Simulation summary

I adatom on Ni-terminated δ-Ni2Si(100) (b < a < c setting) with 13.4 Si nm⁻² preadsorbed, 1.05 nm² of surface per periodic cell by rev-vdW-DF2 (remark: the surface itself rearranges) -> d_min(I–Si), adsorbate I to surface Si 2.49 angstrom